{"compound": "orthorhombic Mg2CuO3", "space_group": "No. 71", "method": "r2SCAN+U", "maximum local magnetic moment [μ_B]": 0.68, "J_s [T]": 0.00, "E(lowest non-FM order) − E(FM) [meV per magnetic atom]": -113}
{"compound": "monoclinic AgNa5O4F2", "space_group": "No. 12", "system": "nonmagnetic calculation", "method": "r2SCAN meta-GGA", "formation energy from the elements [eV per atom]": -1.45}
{"compound": "cavoite (V3CaO7)", "method": "r2SCAN+U", "density [g/cc]": 3.53}
{"compound": "rhombohedral AlCo4Ge3", "space_group": "No. 146", "system": "(10-11) face", "method": "r2SCAN meta-GGA", "specific surface energy [J m-2]": 1.49}
{"compound": "monoclinic OsAsTe", "space_group": "No. 14", "method": "r2SCAN meta-GGA", "mean atomic volume [Å³ per atom]": 20.1}
{"compound": "KInSe2", "space_group": "I-42d", "method": "r2SCAN+rVV10", "magnetic moment [μB per atom]": 0.00}
{"compound": "Eu2IrGa3", "space_group": "Cm", "method": "r2SCAN meta-GGA", "formation energy from the elements [eV per atom]": -0.64}
{"compound": "Ag2MgSiSe3S", "space_group": "P1", "method": "r2SCAN meta-GGA", "density [g/cc]": 4.61, "cohesive energy (E_coh) [eV per atom]": 3.49}